r²SCAN gives MgRhIrIn in F-43m, #216 an elastic shear modulus of 85.4 GPa, an elastic modulus of 219 GPa, a transverse contraction ratio of 0.28, a D_calc of 11.5 g cm⁻³, a bulk modulus of 170 GPa and a universal anisotropic index of 0.36. r2SCAN+U predicts that Na2BaNpCl8 in P2/m has a closest Np–Cl contact distance of 2.60 Å, a closest Na–Cl contact distance of 2.72 Å and a closest Ba–Cl contact distance of 2.93 Å.